{"compound": "BaCrCuTe₃(0 1 0) slab", "space_group": "P2₁/m", "system": "6.3 Å thick film", "method": "r2SCAN+rVV10", "magnetization M [Bohr magnetons per atom]": 0.5}
{"compound": "Cu₄NiZr", "space_group": "F4̄3m", "method": "HSE06", "formation energy [eV atom⁻¹]": -0.1}